With r²SCAN shifted to the HSE06 gap + SOC, we obtain for AcHICl (space group R3m) a n(0) of 2.02, an ε_inf of 4.10, a refractive index at 589 nm of 2.08, a static electronic birefringence of 0.050, a Δn at 589 nm of 0.058 and an Abbe value of 25.